With DFT-r2SCAN, we obtain for K2Sr2Mo3O12 (P1, #1) (non-spin-polarized) a ΔHf of -2.5 eV atom⁻¹. Calculations on BaCuZnAs2 (P4/nmm, #129) with DFT-r2SCAN yield a ΔHf of -0.7 eV atom⁻¹. With DFT-r2SCAN, we obtain for KZnBi2 (I4/mmm, #139) a ΔHf of -0.2 eV atom⁻¹. With r2SCAN+rVV10, we obtain for LiH6AsO6 (Pc, #7) a ΔHf of -1.3 eV atom⁻¹. With r2SCAN+U, we obtain for ZrV2O7 (zirconium vanadate) (P63/mmc, #194) a ΔHf of -2.8 eV atom⁻¹. Calculations on Ba(BF4)2 (barium tetrafluoroborate) (Fm-3m, #225) with DFT-r2SCAN yield a ΔHf of -3.5 eV atom⁻¹. With r2SCAN+rVV10, we obtain for Y3Au3Sb4 (I-43d, #220) a ΔHf of -0.9 eV atom⁻¹. With DFT-HSE06, we obtain for SrCaS2 (P4/mmm) a ΔHf of -2.3 eV atom⁻¹. Calculations on Li2MgGeSe4 (Pmn21) with DFT-PBE yield a ΔHf of -0.9 eV atom⁻¹. With r2SCAN+U, we obtain for Fe3TiO6 (P1, #1) a ΔHf of -2.1 eV atom⁻¹. Calculations on Na2LiFeF6 (Fm-3m, #225) with DFT-HSE06 yield a ΔHf of -2.8 eV atom⁻¹. With r2SCAN+rVV10, we obtain for ErBi2O4Br (P4/mmm, #123) a ΔHf of -2.2 eV atom⁻¹. Calculations on TaW2Tc (I-4, #82) with DFT-r2SCAN yield a ΔHf of -0.1 eV atom⁻¹. Calculations on MgCo2NiB2 (P6222, #180) with DFT-r2SCAN yield a ΔHf of -0.3 eV atom⁻¹. Calculations on Be2Ga2Te5 (C2) with DFT-r2SCAN yield a ΔHf of -0.4 eV atom⁻¹. Calculations on Rb3Mn2Br7 (I4/mmm) with DFT-r2SCAN yield a ΔHf of -1.6 eV atom⁻¹. With DFT-r2SCAN, we obtain for K2Ca3Ge8 (Pm, #6) a ΔHf of -0.4 eV atom⁻¹. With DFT-r2SCAN, we obtain for CsNbO3 (P4mm) a ΔHf of -2.7 eV atom⁻¹. With r2SCAN+rVV10, we obtain for Y2CI (P-3m1, #164) a ΔHf of -0.9 eV atom⁻¹. Calculations on Cs2NaInCl6 (cesium sodium indium chloride) (Fm-3m, #225) with HSEsol yield a ΔHf of -1.8 eV atom⁻¹. Calculations on Cs2CrP2 (Cmcm, #63) with r2SCAN+rVV10 yield a ΔHf of -0.3 eV atom⁻¹. With r2SCAN+U, we obtain for K2Cr3SbO8 (C2/m, #12) a ΔHf of -2.2 eV atom⁻¹. Calculations on TlCuMn3Se4 (Cmme, #67) with DFT-r2SCAN yield a ΔHf of -0.7 eV atom⁻¹. With r2SCAN+rVV10, we obtain for TcF4 (technetium tetrafluoride) (Cmce, #64) a ΔHf of -2.3 eV atom⁻¹. With DFT-r2SCAN, we obtain for SrAcMnFeO6 (F-43m, #216) a ΔHf of -2.7 eV atom⁻¹. With DFT-r2SCAN, we obtain for Ca2Hf3Ta2O13 (P1, #1) a ΔHf of -3.5 eV atom⁻¹. Calculations on LuZnSi (P-6m2, #187) with DFT-r2SCAN yield a ΔHf of -0.6 eV atom⁻¹. Calculations on Sc2PdHgSn2 (R3m, #160) with DFT-HSE06 yield a ΔHf of -0.7 eV atom⁻¹. Calculations on Rb2PtS2 (Immm) with r2SCAN+rVV10 yield a ΔHf of -1.1 eV atom⁻¹. Calculations on TiSnS3 (Pnma, #62) with DFT-PBEsol yield a ΔHf of -1.0 eV atom⁻¹. Calculations on InAlS2 (I4/mcm) with DFT-r2SCAN yield a ΔHf of -1.0 eV atom⁻¹. With DFT-PBE, we obtain for Eu2VI4Br2 (C2/m, #12) a ΔHf of -1.4 eV atom⁻¹.